With DFT-PBEsol, we obtain for TaSbO5 in Amm2 a ρ of 6.568 g cm⁻³, an avg. NN distance r_NN of 1.930 angstrom, a unit cell dimension a of 3.840 angstrom, a lattice constant b of 3.864 angstrom, a c-axis length of 13.04 angstrom and a mean bond length between the Sb site and its 6 nearest neighbours of 1.985 angstrom.